First-principles data

With CCSD(T)//ωB97X-D3(BJ), we obtain for the silylation channel of the gas-phase TiCl4 + Si2H6 reaction leading to Ti(SiH3)Cl3 + SiH3Cl (remark: not checked against measurements; its basis overbinds saddles with such heavy atoms, so the barrier is probably too low) a 298 K activation enthalpy for the singlet channel measured from the separated-reactant asymptote of 179.2 kJ/mol.